Computed values

ordered PbSnTe0.5S0.5Se (P4/mmm), +1.5% biaxial strain in the (100) plane, other dimensions held by PBEsol -> energy difference ΔE with respect to the unstrained lattice 4.593 meV atom⁻¹, average of the two in-plane principal stresses (tension taken as positive) 1.677 GPa
Si2GeSn (P3m1), +2.25% uniaxial strain along [11-20], other dimensions held by LDA -> energy difference ΔE with respect to the unstrained lattice 4.959 meV atom⁻¹, uniaxial stress (tension positive) 2.920 GPa
ordered Sn0.5Ge0.5 (R3m), +1.5% biaxial strain in the (0001) plane by GFN1-xTB (tight binding) -> energy difference ΔE with respect to the unstrained lattice 3.441 meV atom⁻¹, average of the two in-plane principal stresses (tension taken as positive) 1.189 GPa
ordered GaP0.5As0.5 (P3m1), +3% biaxial strain in the (0001) plane by PBEsol -> energy difference ΔE with respect to the unstrained lattice 19.35 meV atom⁻¹, average of the two in-plane principal stresses (tension taken as positive) 4.729 GPa
Al2S3 (R-3c), +2% biaxial strain in the (0001) plane by SevenNet-l3i5 (machine-learned potential) -> energy difference ΔE with respect to the unstrained lattice 8.445 meV atom⁻¹, average of the two in-plane principal stresses (tension taken as positive) 3.746 GPa
CaMgB8 (Pmn21), -1% biaxial strain in the (001) plane by PBE -> energy difference ΔE with respect to the unstrained lattice 2.057 meV atom⁻¹, average of the two in-plane principal stresses (tension taken as positive) -3.430 GPa
ordered SnS1.5Se0.5, 2D sheet, +1.5% uniaxial strain along a shortest lattice vector by LDA -> energy difference ΔE with respect to the unstrained lattice 1.927 meV atom⁻¹, uniaxial stress as force per unit width (positive for tension) 1.047 N/m
PtNiGe2 (Pmc2_1), -2.4% biaxial strain in the (001) plane by PET-MAD-S 1.6 (machine-learned potential) -> energy difference ΔE with respect to the unstrained lattice 7.817 meV atom⁻¹, average of the two in-plane principal stresses (tension taken as positive) -3.666 GPa
Ga2Al2As3Bi (Pm), +1% uniaxial strain along [100], other dimensions held by RPBE -> energy difference ΔE with respect to the unstrained lattice 0.819 meV atom⁻¹, uniaxial stress (tension positive) 0.962 GPa
WS2, 2D sheet, +3% uniaxial strain along a shortest lattice vector by WC -> energy difference ΔE with respect to the unstrained lattice 10.57 meV atom⁻¹, uniaxial stress as force per unit width (positive for tension) 3.870 N/m
YScAlN3 (Imm2), -1% biaxial strain in the (010) plane by PET-OMat-S (machine-learned potential) -> energy difference ΔE with respect to the unstrained lattice 2.892 meV atom⁻¹, average of the two in-plane principal stresses (tension taken as positive) -4.087 GPa
ordered W0.5Mo0.5Se2 (P-6m2), +0.75% biaxial strain in the (0001) plane by GFN1-xTB (tight binding) -> energy difference ΔE with respect to the unstrained lattice 1.225 meV atom⁻¹, average of the two in-plane principal stresses (tension taken as positive) 1.320 GPa
ordered PbS0.5Se0.5, 2D sheet, +1% uniaxial strain in its plane, at right angles to a shortest lattice vector by r2SCAN -> energy difference ΔE with respect to the unstrained lattice 0.321 meV atom⁻¹, uniaxial stress as force per unit width (positive for tension) 0.211 N/m
NiFe (Cm), +2% biaxial strain in the (001) plane by MEAM (force field) -> energy difference ΔE with respect to the unstrained lattice 6.658 meV atom⁻¹, average of the two in-plane principal stresses (tension taken as positive) 4.543 GPa
ordered Ta0.5Nb0.5Co3 (P-6m2), +1.2% biaxial strain in the (0001) plane by PET-MAD-S 1.6 (machine-learned potential) -> energy difference ΔE with respect to the unstrained lattice 4.785 meV atom⁻¹, average of the two in-plane principal stresses (tension taken as positive) 5.334 GPa
Fe2Pt3PdNi2 (Pmm2), -2.4% uniaxial strain along [001], other dimensions held by PBEsol (remark: doubtful) -> energy difference ΔE with respect to the unstrained lattice 7.986 meV atom⁻¹
Ru2P (Pnma), -1% biaxial strain in the (001) plane by SevenNet-l3i5 (machine-learned potential) -> energy difference ΔE with respect to the unstrained lattice 0.988 meV atom⁻¹, average of the two in-plane principal stresses (tension taken as positive) -1.170 GPa
ordered In1.5Al0.5O3 (R3), +1.8% shear strain between [1-100] and [0001] by MACE-MPA-0 (machine-learned potential) -> energy difference ΔE with respect to the unstrained lattice 0.862 meV atom⁻¹, shear stress 1.286 GPa
In2Ga3AlN6 (Pm), -1.5% biaxial strain in the (001) plane by PET-OMat-S (machine-learned potential) -> energy difference ΔE with respect to the unstrained lattice 5.896 meV atom⁻¹, average of the two in-plane principal stresses (tension taken as positive) -5.069 GPa
ordered Hf0.5Zr0.25Ti0.25O2 (I-4), -1.2% biaxial strain in the (100) plane by PBEsol -> energy difference ΔE with respect to the unstrained lattice 3.526 meV atom⁻¹, average of the two in-plane principal stresses (tension taken as positive) -4.838 GPa
Fe3CoPtNi (P4mm), +1% biaxial strain in the (001) plane by SevenNet-l3i5 (machine-learned potential) -> energy difference ΔE with respect to the unstrained lattice 0.968 meV atom⁻¹, average of the two in-plane principal stresses (tension taken as positive) 1.224 GPa
Ta2O5 (C2/m), -1.5% biaxial strain in the (001) plane, other dimensions held by optB88-vdW -> energy difference ΔE with respect to the unstrained lattice 11.16 meV atom⁻¹, average of the two in-plane principal stresses (tension taken as positive) -9.209 GPa
wurtzite InP, +2% uniaxial strain along [0001], other dimensions held by Vashishta (force field) -> energy difference ΔE with respect to the unstrained lattice 4.293 meV atom⁻¹, uniaxial stress (tension positive) 2.625 GPa
Co6AsP (C2), -0.5% biaxial strain in the (010) plane by PET-OMat-S (machine-learned potential) -> energy difference ΔE with respect to the unstrained lattice 0.432 meV atom⁻¹, average of the two in-plane principal stresses (tension taken as positive) -1.228 GPa
CrCuSeTe (P3m1), -1.6% uniaxial strain along [0001] by MACE-MPA-0 (machine-learned potential) -> energy difference ΔE with respect to the unstrained lattice 0.815 meV atom⁻¹, uniaxial stress (tension positive) -0.826 GPa
Nb2AsP (Imm2), +1.5% uniaxial strain along [010] by PET-OMAD-S (machine-learned potential) -> energy difference ΔE with respect to the unstrained lattice 1.870 meV atom⁻¹, uniaxial stress (tension positive) 2.468 GPa
hexagonal BN, +1.5% biaxial strain in the (0001) plane by rev-vdW-DF2 -> energy difference ΔE with respect to the unstrained lattice 12.90 meV atom⁻¹, average of the two in-plane principal stresses (tension taken as positive) 14.90 GPa
rhombohedral Al4C3 (R-3m), +4.5% biaxial strain in the (11-20) plane by PBEsol -> energy difference ΔE with respect to the unstrained lattice 48.00 meV atom⁻¹, average of the two in-plane principal stresses (tension taken as positive) 13.94 GPa
4H-SiC (P63mc), +1.5% biaxial strain in the (0001) plane, other dimensions held by CHGNet 0.3.0+D3(BJ) (machine-learned potential) -> energy difference ΔE with respect to the unstrained lattice 6.640 meV atom⁻¹, average of the two in-plane principal stresses (tension taken as positive) 6.663 GPa
ordered MoS0.5Se1.5 (P-3m1), -0.8% biaxial strain in the (0001) plane by GFN1-xTB (tight binding) (remark: doubtful: it relaxed to a cell whose proportions differ from the given one's by over 8%) -> energy difference ΔE with respect to the unstrained lattice 1.255 meV atom⁻¹, average of the two in-plane principal stresses (tension taken as positive) -1.308 GPa
rhombohedral Sb (R-3m), +2% biaxial strain in the (0001) plane, other dimensions held by PBEsol -> energy difference ΔE with respect to the unstrained lattice 9.319 meV atom⁻¹, average of the two in-plane principal stresses (tension taken as positive) 2.420 GPa
HfNbS4, 2D sheet, -1.2% uniaxial strain along a shortest lattice vector by SevenNet-l3i5 (machine-learned potential) -> energy difference ΔE with respect to the unstrained lattice 1.089 meV atom⁻¹, uniaxial stress as force per unit width (positive for tension) -0.822 N/m